Calculated properties

## Ga3As2Sb (I-4m2, tetragonal)
PBE results
volume per atom: 25.8 Å³/atom

## WMoSe2S2 (P-6m2, hexagonal), 2/2 superlattice
LDA results
hole effective mass (harmonic mean over directions): 0.777 m0

## Bi2Zn (I4/mmm, tetragonal)
PBEsol results
volume per atom: 25.6 Å³/atom

## InGaSb2 (P3m1, trigonal), 1/1 superlattice
WC results
remark: doubtful: it includes the strain energy of another functional's geometry
enthalpy of formation: -0.08 eV atom⁻¹